DFT results

Ca2Ni12P7 (space group P-6, #174) by r2SCAN meta-GGA → resistivity rise at 300 K 0.38 % per K, resistivity at 77 K 14 μΩ cm, resistivity of 8nm wire along best of three axes at 300 K 58 μΩ cm, current weighted mean free path at 300 K 2.0 nm, Drude lifetime at 300 K 8.0 fs, electronic thermal conductivity by Wiedemann Franz at 300 K 7.7 W/(m K)
Ba2Sb (space group I4/mmm, #139) by PBEsol + spin-orbit coupling → resistivity rise at 300 K 0.34 % per K, resistivity at 77 K 34 μΩ cm, resistivity of 8nm wire along best of three axes at 300 K 120 μΩ cm, current weighted mean free path at 300 K 3.0 nm, Drude lifetime at 300 K 7.1 fs, electronic thermal conductivity by Wiedemann Franz at 300 K 5.1 W/(m K)
Co2Al2Ge (space group P-3m1, #164) by r2SCAN meta-GGA → resistivity rise at 300 K 0.39 % per K, resistivity at 77 K 1.2 μΩ cm, resistivity of 8nm wire along best of three axes at 300 K 19 μΩ cm, current weighted mean free path at 300 K 10 nm, Drude lifetime at 300 K 18 fs, electronic thermal conductivity by Wiedemann Franz at 300 K 64 W/(m K)
Hf2Ni (space group I4/mcm, #140) by PBEsol + spin-orbit coupling → resistivity rise at 300 K 0.35 % per K, resistivity at 77 K 32 μΩ cm, resistivity of 8nm wire along best of three axes at 300 K 140 μΩ cm, current weighted mean free path at 300 K 2.1 nm, Drude lifetime at 300 K 12 fs, electronic thermal conductivity by Wiedemann Franz at 300 K 4.5 W/(m K)
V7Si (space group I4/mmm, #139) by r2SCAN meta-GGA → resistivity rise at 300 K 0.38 % per K, resistivity at 77 K 11 μΩ cm, resistivity of 8nm wire along best of three axes at 300 K 82 μΩ cm, current weighted mean free path at 300 K 1.1 nm, Drude lifetime at 300 K 4.0 fs, electronic thermal conductivity by Wiedemann Franz at 300 K 8.7 W/(m K)
Zr6PtSb2 (space group P-62m, #189) by r2SCAN meta-GGA → resistivity rise at 300 K 0.36 % per K, resistivity at 77 K 8.1 μΩ cm, resistivity of 8nm wire along best of three axes at 300 K 26 μΩ cm, current weighted mean free path at 300 K 4.3 nm, Drude lifetime at 300 K 9.8 fs, electronic thermal conductivity by Wiedemann Franz at 300 K 15 W/(m K)
HfRhIrZn (space group F-43m, #216) by PBEsol + spin-orbit coupling → resistivity rise at 300 K 0.35 % per K, resistivity at 77 K 2.1 μΩ cm, resistivity of 8nm wire along best of three axes at 300 K 82 μΩ cm, current weighted mean free path at 300 K 45 nm, Drude lifetime at 300 K 63 fs, electronic thermal conductivity by Wiedemann Franz at 300 K 62 W/(m K)
Cu3Si (space group Pmmn) by r2SCAN meta-GGA → resistivity rise at 300 K 0.37 % per K, resistivity at 77 K 0.86 μΩ cm, resistivity of 8nm wire along best of three axes at 300 K 13 μΩ cm, current weighted mean free path at 300 K 15 nm, Drude lifetime at 300 K 15 fs, electronic thermal conductivity by Wiedemann Franz at 300 K 120 W/(m K)
A15 V3Sb (space group Pm-3n) by r2SCAN meta-GGA → resistivity rise at 300 K 0.39 % per K, resistivity at 77 K 13 μΩ cm, resistivity of 8nm wire along best of three axes at 300 K 160 μΩ cm, current weighted mean free path at 300 K 3.1 nm, Drude lifetime at 300 K 12 fs, electronic thermal conductivity by Wiedemann Franz at 300 K 5.9 W/(m K)
TiNb2B2 (space group P4/mbm) by r2SCAN meta-GGA → resistivity rise at 300 K 0.42 % per K, resistivity at 77 K 1.7 μΩ cm, resistivity of 8nm wire along best of three axes at 300 K 31 μΩ cm, current weighted mean free path at 300 K 5.4 nm, Drude lifetime at 300 K 11 fs, electronic thermal conductivity by Wiedemann Franz at 300 K 33 W/(m K)
WAl12 (space group Im-3, #204) by r2SCAN meta-GGA → resistivity rise at 300 K 0.40 % per K, resistivity at 77 K 2.3 μΩ cm, resistivity of 8nm wire along best of three axes at 300 K 52 μΩ cm, current weighted mean free path at 300 K 11 nm, Drude lifetime at 300 K 15 fs, electronic thermal conductivity by Wiedemann Franz at 300 K 31 W/(m K)
Ti5As3 (space group Pnma, #62) by DFT (PBEsol) → resistivity rise at 300 K 0.37 % per K, resistivity at 77 K 41 μΩ cm, resistivity of 8nm wire along best of three axes at 300 K 310 μΩ cm, current weighted mean free path at 300 K 1.2 nm, Drude lifetime at 300 K 6.7 fs, electronic thermal conductivity by Wiedemann Franz at 300 K 2.6 W/(m K)
Hf2Zr2C3 (space group C2/m, #12) by PBEsol + spin-orbit coupling → resistivity rise at 300 K 0.47 % per K, resistivity at 77 K 1.9 μΩ cm, resistivity of 8nm wire along best of three axes at 300 K 28 μΩ cm, current weighted mean free path at 300 K 8.8 nm, Drude lifetime at 300 K 17 fs, electronic thermal conductivity by Wiedemann Franz at 300 K 34 W/(m K)
BaAuGa (space group P213, #198) by PBEsol + spin-orbit coupling → resistivity rise at 300 K 0.34 % per K, resistivity at 77 K 18 μΩ cm, resistivity of 8nm wire along best of three axes at 300 K 150 μΩ cm, current weighted mean free path at 300 K 8.1 nm, Drude lifetime at 300 K 21 fs, electronic thermal conductivity by Wiedemann Franz at 300 K 8.7 W/(m K)
In4Sb3Se (space group I-42m, #121) by r2SCAN meta-GGA → resistivity rise at 300 K 0.34 % per K, resistivity at 77 K 15 μΩ cm, resistivity of 8nm wire along best of three axes at 300 K 95 μΩ cm, current weighted mean free path at 300 K 6.1 nm, Drude lifetime at 300 K 8.9 fs, electronic thermal conductivity by Wiedemann Franz at 300 K 11 W/(m K)
TaMo3 (space group Immm, #71) by r2SCAN meta-GGA → resistivity rise at 300 K 0.38 % per K, resistivity at 77 K 0.53 μΩ cm, resistivity of 8nm wire along best of three axes at 300 K 14 μΩ cm, current weighted mean free path at 300 K 20 nm, Drude lifetime at 300 K 20 fs, electronic thermal conductivity by Wiedemann Franz at 300 K 160 W/(m K)